Formula; Space group; Theory; Lattice parameter along the a axis [angstrom]; Length of lattice vector c [angstrom]
trigonal NaLiS2; P3m1, no. 156; GGA-PBE; 4.227; 20.52